Al<sub>2</sub>GaAs<sub>3</sub> in R3 / DFT (LDA) / formation energy: -0.41 eV per atom
Cs<sub>2</sub>MoOF<sub>5</sub> in I4mm, -1.2% biaxial strain parallel to (001) / DFT-r2SCAN (remark: without LO-TO splitting) / highest zone-center phonon frequency: 953 cm⁻¹
NbIn<sub>3</sub> in I4/mmm / optB86b-vdW / formation energy: 0.04 eV per atom
Ti<sub>4</sub>S<sub>5</sub>O in C2 / DFT-HSE06 / formation energy: -1.66 eV per atom
RhIn<sub>2</sub> in Fm-3m, constrained to the AuIn<sub>2</sub> lattice / DFT (LDA) (remark: without LO-TO splitting) / highest zone-center phonon frequency: 125 cm⁻¹
V<sub>10</sub>NiPt in P-1 / DFT-r2SCAN / formation energy: -0.21 eV per atom
AgCuIn<sub>2</sub>S<sub>2</sub>Te<sub>2</sub> in C2 / DFT-HSE06 / volume: 27.4 Å³ per atom
InGaAl3As5 in R3m, rhombohedral / DFT-PBEsol / elastic constant C13: 35.83 GPa / elastic constant C33: 134.4 GPa / elastic constant C44: 32.41 GPa / Poisson's ratio (Hill average): 0.269 / Vickers hardness (empirical estimate): 5.571 GPa / longitudinal speed of sound in a polycrystal: 5.116 km/s
LaAlPAs in R3m / DFT-PBEsol / volume: 28.4 Å³ per atom
RbNaAl<sub>2</sub>Si<sub>2</sub> in P4mm / PET-OMat-S (machine-learned potential) / shear modulus (Hill average): 10.28 GPa / Young's modulus (Hill average): 24.98 GPa / elastic constant C11: 59.09 GPa / elastic constant C12: 16.56 GPa / elastic constant C13: 5.16 GPa / elastic constant C33: 9.65 GPa
Ba<sub>2</sub>NaIn in Immm / HISS / density of states within about 0.4 eV of the Fermi level: 0.793 states/eV per atom
Ge<sub>5</sub>SSe<sub>3</sub>Te in I4mm / DFT-r2SCAN / hole mass (harmonic mean over directions): 0.107 m_e
Ca<sub>2</sub>AgSn in Fm-3m / PET-OMAD-S (machine-learned potential) / shear modulus (Hill average): 15.42 GPa / Young's modulus (Hill average): 41.12 GPa / elastic constant C11: 46.53 GPa / elastic constant C12: 38.38 GPa / elastic constant C44: 34.29 GPa / Poisson's ratio (Hill average): 0.333
LaNiPdAs<sub>2</sub> in I-4m2, +1.5% biaxial strain parallel to (110) / DFT-PBEsol (remark: without LO-TO splitting) / highest zone-center phonon frequency: 231 cm⁻¹
TaCu<sub>5</sub> in Cmmm / DFT-PBEsol / elastic Debye temperature: 309.3 K
YBiOS<sub>2</sub> in Ima2 / DFT (LDA) / volume: 19.7 Å³ per atom